YScIn2N4 in P4/mmm by DFT-PBEsol → volume 12.8 Å³/atom
YSc3GaN5 in No. 160 by DFT-PBE → volume 11.8 Å³/atom